Calculated properties

Ca$_2$RuPtSn$_4$ (Amm2, no. 38) by r²SCAN -> mean interband ε2 from 800 to 2500 nm 27
Cr$_5$Pt$_3$ (Cmmm, no. 65) by r²SCAN -> mean interband ε2 from 800 to 2500 nm 37
Rh$_2$Pt$_3$ (I4/mmm, no. 139) by r²SCAN -> mean interband ε2 from 800 to 2500 nm 90
YSc$_3$Ru$_2$ (P4/mmm, no. 123) by r²SCAN -> mean interband ε2 from 800 to 2500 nm 34
EuHg2In (Fm-3m) by r²SCAN -> mean interband ε2 from 800 to 2500 nm 56
LaPt$_4$Al (Cmmm, no. 65) by r²SCAN -> mean interband ε2 from 800 to 2500 nm 45
Ba$_2$Ag$_2$Au$_{15}$ (R$\bar{3}$m, no. 166) by r²SCAN -> mean interband ε2 from 800 to 2500 nm 47
Cr2B (Pnma) by r²SCAN -> mean interband ε2 from 800 to 2500 nm 45
Mn$_4$Co$_3$Ni (P4/mmm, no. 123) by r²SCAN -> mean interband ε2 from 800 to 2500 nm 27
Zr3Ag2Ga4 (C2/m) by r²SCAN -> mean interband ε2 from 800 to 2500 nm 27
Nb2Pd9Ga (P4/mmm) by r²SCAN -> mean interband ε2 from 800 to 2500 nm 37
YRuGe (I4/mmm, no. 139) by r²SCAN -> mean interband ε2 from 800 to 2500 nm 21
Ca$_2$Zn$_5$Si$_3$ (P4mm, no. 99) by r²SCAN -> mean interband ε2 from 800 to 2500 nm 16
Y2NiIrZn (Imm2) by r²SCAN -> mean interband ε2 from 800 to 2500 nm 35
Mg$_5$Pd$_6$Au (Immm, no. 71) by r²SCAN -> mean interband ε2 from 800 to 2500 nm 31
CaPdPtSi$_2$ (I$\bar{4}$m2, no. 119) by r²SCAN -> mean interband ε2 from 800 to 2500 nm 35
praseodymium bismuthide (P4/mmm, no. 123) by r2SCAN+rVV10 -> mean interband ε2 from 800 to 2500 nm 26
Ti$_2$MoMn$_3$ (P4/mmm, no. 123) by r²SCAN -> mean interband ε2 from 800 to 2500 nm 33
Sc$_4$AuC$_2$Bi (P$\bar{6}$m2, no. 187) by r²SCAN -> mean interband ε2 from 800 to 2500 nm 23
YSb$_2$ (Cmce, no. 64) by r2SCAN+rVV10 -> mean interband ε2 from 800 to 2500 nm 23
V4Ga2N (I41/amd) by r²SCAN -> mean interband ε2 from 800 to 2500 nm 44
Au5Zn (Cmmm) by r²SCAN -> mean interband ε2 from 800 to 2500 nm 28
Cu$_3$Ag$_2$Al$_8$ (Cmmm, no. 65) by r²SCAN -> mean interband ε2 from 800 to 2500 nm 16
LaGa$_2$ (P6/mmm, no. 191) by r²SCAN -> mean interband ε2 from 800 to 2500 nm 15
Ba$_2$AgZn$_4$Ge$_3$ (P$\bar{4}$m2, no. 115) by r²SCAN -> mean interband ε2 from 800 to 2500 nm 23
ordered Sc$_3$In$_{0.5}$Al$_{0.5}$ (P4/mmm, no. 123) by r²SCAN -> mean interband ε2 from 800 to 2500 nm 35
Ba$_3$Zn$_3$Ge$_2$ (Cmcm, no. 63) by r²SCAN -> mean interband ε2 from 800 to 2500 nm 19
Pt$_{12}$Zn$_3$Ge (P4/mmm, no. 123) by r²SCAN -> mean interband ε2 from 800 to 2500 nm 37
Zr3AuN (Cmcm) by r²SCAN -> mean interband ε2 from 800 to 2500 nm 30
SrPt$_3$Ge (I4mm, no. 107) by r²SCAN -> mean interband ε2 from 800 to 2500 nm 39
BaCaCuGe$_3$ (Fmmm, no. 69) by r²SCAN -> mean interband ε2 from 800 to 2500 nm 14
Ti$_4$InC$_2$Te (P$\bar{6}$m2, no. 187) by r²SCAN -> mean interband ε2 from 800 to 2500 nm 35